Bi12FeO20 (I222), T = 300 K; r²SCAN+U; phonon thermal conductivity (κph) 0.87 W m-1 K-1; lattice thermal conductivity κl in the absence of isotopic disorder 0.87 W m-1 K-1; κL at 100 nm grain size 0.83 W m-1 K-1; lattice component of thermal diffusivity 0.40 mm²/s; constant-volume heat capacity 2.18 MJ/(m³ K); heat-capacity-weighted anharmonic phonon linewidth as a percentage of frequency 7.5